Computed values

Task: estimate the PBE result for KLiNb2O6 in R3m.
Answer: electron band mass 1.78 m_0

Task: estimate the PBEsol+D3(BJ) result for LaLuSe3 in P21/m (remark: doubtful: it relaxed to a cell whose proportions differ from the given one's by over 8%).
Answer: electron band mass 0.57 m_0

Q: What does PBEsol give for 8H-SZn (under biaxial strain of +2% in the (0001) plane, other dimensions fixed)?
A: The electron band mass is 0.16 m_0.
In the lab, unstrained SZn (phase not stated) shows an electron mass of 0.28 m_e (at Γ).

Task: estimate the r2SCAN result for RbCdF3 in Pm-3m (-2.25% biaxial strain in the (110) plane, other dimensions held).
Answer: electron band mass 0.44 m_0

Q: What does RPBE+D3 give for ordered AlSe0.25S0.75 in P-3m1, No. 164 (P-3m1-ordered, unlike-pair fraction 17%)?
A: The electron band mass is 0.56 m_0.

Task: estimate the LDA result for BGaN4Y2 in Pmm2, No. 25.
Answer: electron band mass 0.19 m_0

Task: estimate the PBE+D3(BJ)+SOC result for B1 CsI (under biaxial strain of +3% in the (001) plane, other dimensions fixed).
Answer: electron band mass 0.34 m_0
Experiment gives unstrained CsI (CsCl type, Pm-3m) an electron mass of 0.42 m_e (band mass, not polaron mass).

Q: What does PBEsol give for SnWO5 in Cc (remark: doubtful)?
A: The electron band mass is 1.31 m_0.